Computed values

r2SCAN+rVV10 predicts that a shorted capacitor of polar (Pca21) Hf0.5Zr0.5O2 (001) between Si-ended CoSi2(001) electrodes (8 cation planes thick, ordered alloy, fluorite-type CoSi2 strained to fit the film, abrupt single-domain model, polarization counted from cubic fluorite, with 1/2 F added for each outermost cation at its top interface, polarized toward the top interface, at the interface that the polarization points toward) (remark: not checked against measurements; the electrode is strained by up to 5.1%) has an area-normalised count of contacts from film oxygen to electrode silicon of 7.6 per nm², a shortest contact distance between film O and electrode Si atoms of 1.68 Å, a mean contact distance d(O_film–Si_electrode) of 1.72 Å, an area-normalised count of contacts from film hafnium to electrode silicon of 11.4 per nm², a shortest contact distance between film Hf and electrode Si atoms of 2.95 Å and a mean contact distance d(Hf_film–Si_electrode) of 3.11 Å.